First-principles data

With SevenNet-0 (machine-learned potential), we obtain for hexagonal Ir2Si [P63/mmc] a volume of 13.9 Å³/atom.
With optB88-vdW, we obtain for KH [Fm-3m] a calculated band gap of 3.53 eV.